gaseous c-C4F7, name: heptafluorocyclobutyl radical; B2GP-PLYP-D3(BJ)//ωB97X-D3(BJ) (remark: not checked against measurements); VIE 10.76 eV; E(neutral) − E(anion) with both at the neutral equilibrium geometry 2.23 eV; vertical detachment energy (VDE) of the anion 3.89 eV
the gas-phase dissociative electron attachment e⁻ + HfHCl2 → HfHCl⁻ + Cl; CCSD(T)//ωB97X-D3(BJ) (remark: not checked against measurements); 0 K thermochemical threshold energy 4.27 eV
InP(100)-(2×2), ending in P dimers with one H each, surface P atom (bonded to H, P and 2 In; 0.4 Å below the surface's top heavy atom; one of 4 alike); r²SCAN on r²SCAN+rVV10 geometries; Bader charge on P in the ground state 0.07 e; Bader atomic charge q(P) in the core-hole final state, hole charge counted -0.46 e
N2O adsorbed on a bare TiSi2 (C54) (001) slab, associative (non-dissociative) adsorption at 0.64 nm⁻²; rev-vdW-DF2 (remark: the thin slab distorts; the surface is metastable, as it has a lower form; at best metastable, as a reacted form is lower in r2SCAN+rVV10); shortest O(adsorbate)-Ti(surface) bond length 1.93 Å
the gas-phase dissociative electron attachment e⁻ + BBr3(SMe2) → BBr3⁻ + Me2S; B2GP-PLYP-D3(BJ)//ωB97X-D3(BJ) (remark: not checked against measurements); 0 K thermochemical threshold energy 0.02 eV
polar orthorhombic ZrO2 with Ce substituting for 6.25% of the cations, (111)-oriented film at -1% epitaxial strain, biaxial, one Zr30Ce2O64 special quasirandom structure, uniform switching through the Pbcm phase, oxygen ions passing through the cation planes; r²SCAN+rVV10 (remark: this method missed its lab check; real films switch at far lower fields); intrinsic Ec from the steepest slope of the path (forward) 13.1 MV/cm; intrinsic coercive field from the maximum slope of the switching path, backward 12.9 MV/cm
bixbyite In2O3, Zn dopant on an In site (Zn_{In}), charge 0, spin 1/2, on the In site with 6 O at a mean 2.19 Å, about C2 symmetry, nucleus: In with 6 O at 2.17 to 2.22 Å, 4.69 Å from the atom with the most spin, mean of 2 alike; DD-PBE0 on HSE06 geometries (remark: a lower, rearranged state exists); quadrupolar coupling constant CQ of ¹¹⁵In 155 MHz; site spin magnetisation (Voronoi-cell integration) 0.000 electrons
freestanding HfO2 thin film with (111) orientation and 5 cation layers derived from the R3 bulk structure, indexed on a 5.1 × 5.1 × 5.1 Å cell, at -1.5% biaxial strain, bare, faces named by its polarization as cut; r²SCAN+rVV10 (remark: this method missed its lab check; the film left that phase as it relaxed, and what it became depends on the search); interlayer relaxation between cation layers 1 and 2 relative to the bulk (numbered from the positive polar surface) -3.4 %; interlayer relaxation between cation layers 2 and 3 relative to the bulk (numbered from the positive polar surface) -1.3 %; interlayer relaxation between cation layers 3 and 4 relative to the bulk (numbered from the positive polar surface) -1.3 %; interlayer relaxation between cation layers 4 and 5 relative to the bulk (numbered from the positive polar surface) -3.4 %
NiSi2 (Fm-3m, #225), unsupported 4.97-nm-thick nanosheet with (111) faces, made, conduction along [10-1] at 300 K, partitioned by atomic-sphere projection weights, slab of 48 atomic layers cleaved to leave Si 0.78 Å above the underlying Ni plane on each face; r²SCAN; ballistic conductance projected onto layer 7 from the top (Si), normalised to the total 1.1 %; ballistic conductance projected onto layer 8 from the top (Ni), normalised to the total 4.3 %; ballistic conductance projected onto layer 9 from the top (Si), normalised to the total 1.2 %; ballistic conductance projected onto layer 10 from the top (Si), normalised to the total 1.2 %; ballistic conductance projected onto layer 11 from the top (Ni), normalised to the total 4.1 %; ballistic conductance projected onto layer 12 from the top (Si), normalised to the total 1.2 %
Ru2Si (Pnma, #62), 0.2 at% Si above stoichiometry; r²SCAN + dilute-defect thermodynamics (remark: this method missed its lab check on diffusion in compounds; a lower path may exist); apparent c-axis diffusion activation energy at 300 °C, Ru antisite–vacancy complex mechanism, formation plus migration 8.70 eV; apparent c-axis diffusion activation energy at 300 °C, Si antisite–vacancy complex mechanism, formation plus migration 2.32 eV; effective activation energy for divacancy-mediated diffusion along the c axis at 300 °C (formation + migration) 5.96 eV; effective activation energy of Si interstitial diffusion along the c axis at 300 °C (formation + migration) 3.19 eV
CdI2-type CoBr2; rev-vdW-DF2 (remark: open d shells are described poorly without a U); atomic volume 24.2 Å3/atom
4H-SiC (P63mc), Cl on C's site, 4H polytype, charge +2, spin 1/2, on the hexagonal site of C, about Cs symmetry, nucleus: Si with 4 C at 1.89 to 1.91 Å and 1 Si at 2.63 Å, 2.63 Å from the atom with the most spin; DD-PBE0 on HSE06 geometries (remark: rough, as it's sensitive to the k-mesh; the isotropic part lacks core polarization); Si-29 contact hyperfine constant -1.15 MHz; ²⁹Si anisotropic HFCC A_aniso (A∥ = A_iso + 2A_aniso) -1.29 MHz
Ta2C (P-3m1, #164), Ag diffusing by the vacancy mechanism, Ta-site substitutional–vacancy pair, vacancy also on the Ta site; RPBE on r²SCAN geometries (remark: the same calculation in r2SCAN missed its lab check); activation energy of diffusion at a fixed vacancy concentration 2.29 eV
α-cristobalite SiO2(101) with 4.9 Si-H per nm², surface O atom (bonded to 2 Si; level with the surface's top heavy atom; one of 4 alike); PBEsol ΔSCF on r²SCAN+rVV10 geometries (remark: its lab check passed, but had no case like this); O 1s BE (vs. E_vac, one-point calibration to experiment) 537.81 eV; oxygen 1s core-electron binding energy shift (ΔCEBE) from the same level in the substrate 0.11 eV
Pca2_1 Hf0.5Zr0.5O2 (100) slab in vacuum (6 cation layers), polar axis c, Hf and Zr in alternate planes, with 1 × (3 O replaced by 2 N) on each face per 26 Å² cell; PBEsol on r²SCAN+rVV10 geometries (remark: not checked against measurements); γ_surf (mean of both faces, relative to the crystal and free NH3 and H2O at 0 K) 4.73 J m-2; energy with respect to the bulk monoclinic (P21/c) phase and isolated NH3 and H2O molecules at 0 K 1311.2 meV per cation; relative energy of the parent bulk polymorph, referenced to bulk monoclinic P21/c 55.2 meV per cation; energy to replace 3 O of the bare film with 2 N, using NH3 and producing H2O (negative if favored) 5.079 eV; vacuum level (VL) offset of the +P face with respect to the −P face -0.23 eV
reaction Rh(MeCp)(chd)* → Rh(MeCp)* + chd* on Rh(211), chd: 1,3-cyclohexadiene; rev-vdW-DF2 (remark: DFT didn't follow the whole path); d(Rh–C) at the transition state for the bond being cleaved 2.13 Å; absolute value of the transition-state imaginary frequency, frozen slab 95 cm⁻¹; net Bader charge on the adsorbate in the activated complex -0.06 e; ZPE correction to the forward barrier -0.02 eV
gas-phase reaction As(OiPr)3 → As(OiPr)2 + OiPr; a collision-limit estimate on r²SCAN-D4//PBE0-D3(BJ) (remark: not checked against measurements); log₁₀ of the upper-bound high-pressure-limit rate coefficient in s⁻¹ at 200 °C -14.1; log₁₀ of the upper-bound high-pressure-limit rate coefficient in s⁻¹ at 300 °C -8.1; log₁₀ of the upper-bound high-pressure-limit rate coefficient in s⁻¹ at 400 °C -3.8
Li2Tl (Cmcm), r2SCAN structure, axes a < c < b; PBEsol + Boltzmann transport with a constant mean free path (remark: the same calculation in r2SCAN missed its lab check); low-field Hall coefficient R0 for H ∥ a at T = 295 K 2.59 ×10⁻¹⁰ m³/C; ordinary low-field Hall coefficient RH for B ∥ b at 295 K (negative for electrons) 1.82 ×10⁻¹⁰ m³/C; ordinary Hall coefficient R0 in the low-field limit (T = 295 K, H ∥ c, negative for electrons) 0.943 ×10⁻¹⁰ m³/C; orientation-averaged normal Hall coefficient at 295 K (low field, negative for n-type conduction) 1.78 ×10⁻¹⁰ m³/C
the reaction CF3C(O)CC(O)O* → CF3C(O)CCO* + O* on Cu(111); r²SCAN+rVV10//rev-vdW-DF2 (remark: not checked against measurements); ΔrE for separately adsorbed species 0.28 eV
isolated system of one neutral yttrium atom and one neutral bismuth atom, lowest state found, head-on (180° c.m. scattering), c.m. energies; scalar-relativistic PBE0 (remark: not checked against measurements; lacks spin-orbit coupling, which matters here); apsis of the collision at 1 eV 2.174 Å; apsis of the collision at 3 eV 2.072 Å; apsis of the collision at 10 eV 1.865 Å; apsis of the collision at 30 eV 1.599 Å; apsis of the collision at 100 eV 1.276 Å
melt-quenched amorphous InGaZnO4 (quench rate 3 K/ps), Ga atom (bonded to 4 O; 3.48 Å from the defect) at interstitial H (charge -1; as a hydroxyl; nearest metals Ga at 2.6 Å, Ga at 2.6 Å, Zn at 3.1 Å, Zn at 3.1 Å and Zn at 3.2 Å); r²SCAN (remark: such values missed their lab check; a learned potential made the glass; metals trap two of the electrons, and in HSE06 such forms are almost never as stable as charge +1; includes a lasting rearrangement of the glass); NQCC C_Q for Ga-71 17.8 MHz; EFG asymmetry parameter η 0.34
gas-phase oxidative-addition pathway from RhCl(CO) + CH4 to RhH(CH3)Cl(CO); ωB97X-D3(BJ); charge on the rhodium centre in the product by Hirshfeld partitioning 0.37 e
a free-standing (001) film of 3 cation layers cut from anatase (I41/amd) TiO2, bare; r²SCAN+rVV10 (remark: not checked against measurements); γ_surf (mean of both faces) 1.35 J m-2; size of the vacuum-level shift from one face to the other 0.00 eV
HNMe2 adsorbed on AlN(0001), with NH2 on three in four of the top Al atoms and NH3 on the rest, associative (non-dissociative) adsorption at 1.00 nm⁻²; ωB97M-V//r²SCAN+rVV10 (remark: not checked against measurements; the slab has an unscreened polarization field); electronic adsorption energy ΔE_ads, exothermic negative -0.49 eV